Relaxed structures from a DFT study of these cases:
- an O vacancy with added N near the interface of amorphous HfO2 on amorphous InGaZn4O7
- an O vacancy near the interface of amorphous HfO2 on amorphous InGaZn4O7

They can include metastable forms and reference structures, such as a clean host or a free molecule. Learned potentials proposed many of the starting structures, and made any amorphous part.

A periodic cell (Ga11Hf40In11NO156Zn44, charge +4, net moment 1 μB), relaxed in HSE06:
263
Lattice="11 0 0 0 11 0 0 0 26.5684" pbc="T T T"
O 4.449 8.574 0.069
O 2.957 6.449 0.612
O 10.928 7.157 0.626
In 1.391 2.662 0.781
O 9.704 9.552 0.946
O 6.761 9.004 0.956
Zn 7.309 7.135 1.138
O 1.895 10.023 1.106
Zn 0.11 10.877 1.067
O 6.141 5.574 1.295
Zn 2.869 8.393 1.328
Zn 5.848 1.814 1.419
O 1.287 4.561 1.464
O 5.14 10.995 1.496
In 7.956 10.549 1.615
Zn 3.277 0.13 2.042
O 10.807 1.645 1.989
Zn 4.387 6.007 1.958
Zn 10.122 7.953 2.244
O 7.749 1.476 2.288
O 2.561 1.919 2.369
Zn 5.493 9.21 2.512
O 5.335 3.28 2.55
O 8.849 4.16 2.669
Zn 6.874 4.391 2.69
Ga 9.241 2.399 2.75
O 8.379 7.267 2.816
O 4.183 7.851 2.787
Zn 1.436 5.213 3.236
O 3.416 5.467 3.615
O 6.998 9.991 3.605
Zn 0.936 1.884 3.667
In 3.674 3.229 3.689
O 0.054 6.5 3.704
O 3.901 10.604 3.93
O 10.229 9.175 3.954
In 8.994 5.707 4.133
Zn 5.695 0.259 4.379
O 1.686 3.537 4.419
Zn 8.139 8.656 4.411
O 9.901 1.902 4.474
Ga 3.618 7.141 4.485
O 7.034 4.902 4.607
O 2.141 8.361 4.557
Zn 10.08 10.971 4.675
Ga 0.364 7.941 4.807
O 1.231 0.339 5.047
O 4.949 2.1 5.014
Ga 2.677 10.056 5.121
Zn 6.294 3.395 5.461
O 8.212 7.201 5.692
O 4.986 7.436 5.661
Zn 0.951 4.649 5.909
O 9.959 4.948 5.886
Zn 6.454 6.183 6.036
Zn 9.484 3.049 6.072
O 8.864 10.512 6.106
O 2.226 6.04 6.333
O 5.935 10.884 6.394
Ga 1.152 1.341 6.615
O 0.027 7.942 6.605
O 7.682 2.456 6.743
Zn 5.291 9.014 6.735
Zn 4.612 1.362 6.758
O 3.218 9.537 6.844
Ga 7.611 0.552 6.92
O 0.363 2.94 6.923
O 5.338 4.553 6.883
In 9.394 6.538 7.328
Zn 10.081 9.571 7.275
O 2.81 1.159 7.407
Zn 3.65 5.284 7.378
Zn 1.893 7.597 7.566
O 0.266 0.145 7.734
O 7.602 5.536 8.081
In 6.561 3.688 8.4
O 6.274 8.338 8.363
Ga 2.559 10.446 8.404
O 5.177 2.074 8.527
O 7.676 0.282 8.731
Zn 0.569 3.876 8.691
O 9.286 8.4 8.679
O 10.68 5.615 8.764
O 3.479 6.863 8.779
O 2.546 4.085 8.894
O 1.54 8.983 8.977
Zn 3.276 2.316 9.192
Ga 0.227 0.9 9.425
Zn 4.543 8.345 9.407
Zn 5.699 0.536 9.536
O 4.14 10.248 9.555
In 6.669 6.484 9.666
O 2.027 0.778 9.847
O 10.593 2.549 9.764
In 7.608 9.354 9.755
O 5.302 4.902 10.087
In 10.797 8.847 10.121
In 3.249 5.51 10.325
Zn 8.212 1.364 10.385
O 7.318 3.123 10.409
O 10.179 10.807 10.392
Ga 10.252 5.905 10.493
O 8.392 6.116 10.904
O 5.92 8.069 10.878
O 6.829 10.987 11.03
O 4.1 1.929 11.191
O 0.396 7.187 11.179
Zn 5.537 3.341 11.339
O 8.849 8.863 11.425
In 3.292 10.905 11.413
Zn 8.399 4.253 11.598
Zn 10.709 2.612 11.716
O 10.41 4.541 11.721
O 2.31 4.617 11.985
O 3.65 6.984 12.002
O 9.049 1.542 12.246
Zn 2.662 2.74 12.216
Zn 1.94 7.963 12.22
O 1.715 9.878 12.242
Zn 9.407 10.565 12.185
Zn 8.372 7.373 12.525
Ga 5.093 8.034 12.596
O 1.016 1.903 12.886
O 4.61 9.93 12.861
Zn 6.398 10.823 12.859
Zn 0.468 5.441 13.149
O 5.172 4.171 13.177
Zn 3.543 5.435 13.299
O 6.58 7.135 13.366
O 8.2 4.079 13.541
O 6.527 1.627 13.738
Zn 0.922 10.991 13.65
Ga 8.307 2.265 13.805
Zn 6.618 5.213 13.906
O 9.626 6.612 13.88
O 1.463 7.056 13.887
O 10.164 9.968 13.871
O 3.248 2.213 14.097
O 7.122 9.662 14.227
Zn 10.737 8.127 14.289
O 4.413 7.839 14.614
Hf 5.069 2.62 14.653
O 0.007 4.181 14.672
Hf 1.409 2.731 14.941
Zn 4.36 9.921 14.901
O 2.836 4.646 14.968
O 9.246 1.538 15.171
Hf 8.673 10.461 15.315
O 0.874 0.873 15.422
Hf 9.362 5.195 15.402
Hf 6.57 7.86 15.404
O 7.388 5.956 15.533
O 2.533 9.818 15.45
Hf 2.496 7.752 15.603
N 2.731 5.588 15.964
O 5.32 3.953 16.12
O 0.571 8.261 16.117
O 8.386 8.462 16.087
O 8.201 3.826 16.322
O 4.701 1.5 16.379
O 7.439 0.611 16.466
O 5.527 9.502 16.544
O 10.033 10.17 16.709
O 1.953 2.91 16.832
Hf 1.098 10.461 16.851
O 3.124 5.184 17.102
O 9.901 6.14 17.094
O 5.807 6.874 17.091
Hf 8.742 2.111 17.296
Hf 9.944 8.155 17.404
Hf 3.884 3.196 17.496
Hf 6.675 4.867 17.514
O 2.975 8.022 17.541
Hf 5.886 0.409 17.681
O 10.296 3.555 17.95
O 1.908 0.683 18.103
Hf 4.806 8.198 18.122
O 10.214 1.088 18.336
O 7.278 2.951 18.419
Hf 0.885 2.343 18.628
O 0.264 9.327 18.634
O 5.036 4.334 18.724
O 7.858 5.893 18.851
O 8.691 8.7 18.928
O 5.075 10.033 18.932
O 7.614 0.521 18.958
O 4.764 1.68 19.046
Hf 9.753 5.12 19.213
O 2.573 3.638 19.257
O 0.438 6.68 19.461
Hf 9.427 10.624 19.627
O 5.7 7.475 19.834
Hf 7.751 7.617 20.347
Hf 1.125 8.636 20.323
O 8.87 3.64 20.429
O 0.239 4.25 20.399
Hf 1.822 5.463 20.393
O 0.765 1.74 20.534
Hf 7.434 2.104 20.456
Hf 4.266 3.241 20.468
O 2.486 10.181 20.577
Hf 4.381 10.963 20.553
O 2.792 7.374 20.68
O 9.144 1.14 20.929
O 9.151 6.373 21.019
O 10.963 10.222 21.053
O 6.075 3.497 21.161
O 6.212 0.557 21.3
O 8.422 9.534 21.287
O 3.468 1.573 21.406
O 3.489 4.824 21.482
Hf 10.297 2.753 21.609
Hf 4.736 7.374 21.687
O 4.788 9.461 21.832
Hf 1.649 0.565 21.951
O 0.101 7.957 22.107
O 6.78 8.01 22.169
O 1.287 5.763 22.401
O 5.817 5.905 22.582
Hf 6.656 10.076 22.639
O 7.785 2.494 22.718
O 1.428 3.009 22.733
Hf 10.035 6.119 22.825
Hf 9.99 9.833 22.868
O 10.841 0.987 22.977
Hf 6.543 4.087 23.098
O 1.672 9.686 23.143
O 10.216 4.072 23.166
Hf 2.701 4.345 23.386
O 3.68 7.447 23.405
Hf 1.653 7.64 23.492
O 4.584 3.428 23.558
O 8.198 5.463 23.62
O 8.329 10.771 23.602
O 9.036 8.022 23.682
O 2.321 0.945 23.91
Hf 7.093 7.127 24.122
O 5.778 0.624 24.157
Hf 0.515 2.31 24.502
O 6.166 8.954 24.466
Hf 7.772 1.448 24.627
O 0.021 6.735 24.633
Hf 4.119 1.8 24.805
O 2.424 5.773 24.785
O 10.756 9.727 24.838
Zn 9.17 4.039 24.956
O 9.571 2.052 25.11
O 7.187 3.49 25.053
O 2.435 3.112 25.222
O 5.629 6.046 25.192
Hf 1.878 10.357 25.189
O 2.126 8.328 25.352
Hf 3.957 7.11 25.46
Hf 9.872 8.152 25.738
O 3.753 10.984 25.732
O 0.064 4.059 25.755
O 8.152 7.173 25.934
O 0.911 0.996 26.112
Hf 5.622 10.153 26.069
O 7.293 0.385 26.309
Zn 5.902 4.359 26.308
O 5.001 2.601 26.369
Hf 1.082 5.731 26.392

A periodic cell (Ga11Hf40In11O157Zn44), relaxed in r2SCAN:
263
Lattice="11 0 0 0 11 0 0 0 26.5684" pbc="T T T"
O 4.402 8.543 0.114
O 10.914 7.088 0.589
O 2.924 6.41 0.663
In 1.476 2.514 0.827
O 9.706 9.488 0.893
O 6.744 8.953 0.964
Zn 7.322 7.1 1.149
Zn 0.136 10.781 1.088
O 6.169 5.529 1.334
Zn 5.881 1.758 1.444
Zn 2.861 8.335 1.433
O 1.874 9.95 1.371
O 1.214 4.455 1.469
O 5.149 10.946 1.527
In 7.968 10.495 1.614
O 10.852 1.567 2.023
Zn 4.423 6.006 1.986
Zn 3.306 0.04 2.146
Zn 10.15 7.917 2.216
O 7.801 1.438 2.3
O 2.619 1.848 2.455
O 5.401 3.212 2.594
Zn 5.506 9.14 2.563
O 8.889 4.126 2.695
Zn 6.916 4.346 2.722
Ga 9.293 2.361 2.78
O 8.405 7.261 2.808
O 4.197 7.791 2.876
Zn 1.457 5.173 3.203
O 3.441 5.399 3.593
O 7.019 9.967 3.611
Zn 0.976 1.837 3.71
In 3.727 3.202 3.74
O 0.108 6.518 3.666
O 10.247 9.186 3.929
O 3.966 10.591 4.011
In 9.025 5.719 4.141
Zn 5.758 0.234 4.436
O 1.704 3.518 4.421
O 9.946 1.888 4.52
Zn 8.191 8.725 4.504
O 7.073 4.894 4.638
Ga 3.569 7.022 4.631
O 2.176 8.387 4.579
Zn 10.13 10.956 4.736
Ga 0.399 7.967 4.787
O 1.257 0.315 5.1
O 5.013 2.071 5.056
Ga 2.731 10.054 5.197
Zn 6.362 3.369 5.5
O 8.262 7.216 5.689
O 5.028 7.402 5.704
Zn 1.03 4.697 5.885
O 10.029 4.977 5.877
Zn 9.549 3.076 6.119
Zn 6.503 6.166 6.1
O 8.857 10.407 6.1
O 2.37 6.105 6.152
O 5.972 10.857 6.432
O 0.096 7.971 6.599
Ga 1.175 1.371 6.652
O 7.754 2.437 6.745
Zn 4.664 1.349 6.809
Zn 5.287 8.969 6.837
O 0.459 3.025 6.919
O 5.334 4.509 6.876
O 3.267 9.522 6.921
Ga 7.663 0.52 6.955
In 9.447 6.602 7.344
O 2.841 1.147 7.405
Zn 3.701 5.357 7.409
Zn 10.176 9.612 7.367
Zn 1.996 7.748 7.53
O 0.05 0.36 7.71
O 7.591 5.583 7.986
In 6.549 3.72 8.457
O 6.226 8.39 8.46
Ga 2.676 10.524 8.541
O 5.196 2.079 8.553
Zn 0.613 3.928 8.707
O 10.665 5.613 8.746
O 3.464 6.923 8.652
O 9.338 8.444 8.731
O 7.685 0.31 8.771
O 2.57 4.186 8.903
O 1.444 9.172 8.864
Zn 3.298 2.416 9.276
Ga 0.245 0.993 9.447
Zn 5.749 0.578 9.613
In 6.735 6.539 9.636
Zn 4.522 8.358 9.658
O 4.191 10.315 9.697
O 2.047 0.874 9.848
O 10.632 2.656 9.807
In 7.667 9.402 9.86
O 5.321 4.986 10.045
In 10.878 8.99 10.255
O 7.358 3.197 10.445
In 3.237 5.642 10.354
O 10.114 10.96 10.403
Zn 8.258 1.42 10.465
Ga 10.289 5.972 10.489
O 8.448 6.166 10.902
O 0.539 7.195 11.03
O 6.256 8.059 10.995
O 6.88 0.072 11.119
O 4.054 2.206 11.144
O 3.696 7.491 11.347
Zn 5.569 3.484 11.404
O 9.011 8.938 11.495
In 3.424 0.092 11.668
Zn 8.434 4.34 11.679
O 10.473 4.612 11.746
Zn 10.756 2.667 11.764
O 1.672 9.965 12.024
Zn 2.032 8.07 12.14
O 2.46 4.902 12.178
O 9.088 1.664 12.337
Zn 9.483 10.69 12.274
Zn 2.735 2.941 12.39
Zn 8.257 7.514 12.542
Ga 5.09 7.946 12.571
O 4.782 9.77 12.821
O 1.09 1.968 12.925
Zn 6.442 10.847 12.986
Zn 0.644 5.459 13.087
O 5.189 4.149 13.217
O 6.576 7.148 13.496
O 3.793 0.996 13.629
O 8.189 4.179 13.6
O 1.339 7.19 13.715
Zn 1.184 10.858 13.735
O 6.564 1.682 13.84
Ga 8.286 2.348 13.921
Zn 3.587 5.323 13.875
O 10.313 10.036 13.883
O 9.444 6.729 13.96
Zn 6.506 5.214 14.075
O 4.126 7.326 14.148
O 7.456 9.627 14.111
Zn 10.691 8.155 14.251
O 2.941 3.344 14.394
O 10.938 4.309 14.639
Hf 4.826 2.429 14.668
Zn 4.207 10.384 14.76
Hf 1.119 2.695 14.948
O 2.386 9.711 14.988
O 9.393 1.601 15.209
Hf 8.829 10.463 15.334
Hf 9.268 5.268 15.357
Hf 2.49 7.655 15.419
O 1.038 0.81 15.512
Hf 6.571 7.992 15.47
O 2.768 5.704 15.748
O 7.271 5.983 15.726
O 5.087 4.07 16.033
O 0.551 7.98 16.085
O 5.475 9.63 16.093
O 8.134 3.756 16.235
O 4.74 1.274 16.281
O 8.336 8.507 16.251
O 7.528 0.546 16.47
O 10.248 10.034 16.628
O 1.791 3.187 16.8
Hf 1.323 10.251 16.849
O 5.415 7.024 17.025
O 9.804 6.061 17.149
Hf 3.334 4.479 17.202
Hf 8.716 2.09 17.313
O 2.789 8.66 17.28
Hf 6.627 4.743 17.435
Hf 5.828 0.199 17.526
Hf 10.035 8.079 17.451
O 10.234 3.499 17.992
O 1.962 0.649 18.055
O 10.197 1.024 18.3
O 7.284 2.99 18.421
O 2.995 6.103 18.433
Hf 4.248 7.784 18.365
Hf 0.917 2.256 18.506
O 4.943 4.297 18.552
O 0.29 9.354 18.643
O 7.721 5.875 18.823
O 4.936 9.78 18.793
O 7.614 0.462 18.93
O 8.722 8.673 18.96
O 5.085 1.456 19.164
O 2.435 3.681 19.153
Hf 9.656 5.086 19.194
O 0.315 6.803 19.398
Hf 9.391 10.619 19.59
O 5.622 7.324 19.878
Hf 4.241 3.141 20.099
Hf 1.863 5.551 20.131
Hf 7.666 7.57 20.268
Hf 1.071 8.669 20.343
Hf 7.31 2.015 20.414
O 8.767 3.627 20.446
O 0.167 4.399 20.436
Hf 4.413 10.875 20.436
O 0.77 1.823 20.49
O 2.458 10.2 20.513
O 2.812 7.504 20.604
O 9.095 1.139 20.903
O 9.058 6.359 20.994
O 10.936 10.27 21.049
O 5.929 3.422 21.121
O 3.437 1.536 21.224
O 6.211 0.445 21.338
O 3.502 4.836 21.274
O 8.376 9.515 21.317
Hf 10.258 2.769 21.523
Hf 4.708 7.338 21.709
O 4.752 9.401 21.833
Hf 1.672 0.593 21.866
O 0.014 7.986 22.105
O 6.748 7.934 22.162
O 1.326 5.869 22.33
O 7.674 2.413 22.707
O 5.738 5.853 22.668
Hf 10.025 6.08 22.743
Hf 6.626 9.995 22.655
O 1.546 3.093 22.832
Hf 9.916 9.834 22.817
O 10.866 1.041 22.938
Hf 6.459 4.009 23.046
O 10.221 4.037 23.112
O 1.735 9.671 23.064
Hf 2.777 4.513 23.159
O 3.593 7.309 23.406
Hf 1.58 7.655 23.485
O 4.534 3.428 23.629
O 8.177 5.408 23.569
O 8.285 10.74 23.635
O 8.974 7.984 23.679
O 2.353 0.948 23.846
Hf 7.059 7.053 24.125
O 5.712 0.57 24.224
Hf 0.51 2.336 24.505
O 6.107 8.881 24.492
Hf 7.717 1.426 24.631
O 10.997 6.687 24.589
O 10.766 9.632 24.736
O 2.42 5.64 24.831
Hf 4.064 1.817 24.867
Zn 9.118 4.027 24.882
O 7.14 3.477 25.03
O 9.531 2.03 25.054
Hf 1.851 10.358 25.071
O 5.592 6.045 25.274
O 2.114 8.335 25.34
O 2.367 2.917 25.515
Hf 3.891 7.071 25.495
O 10.97 4.052 25.698
Hf 9.854 8.088 25.693
O 3.674 10.968 25.79
O 8.142 7.091 25.934
O 0.813 0.855 26.07
Hf 5.564 10.125 26.081
O 7.26 0.351 26.332
Zn 5.896 4.34 26.324
O 5.031 2.574 26.421
Hf 1.049 5.618 26.391
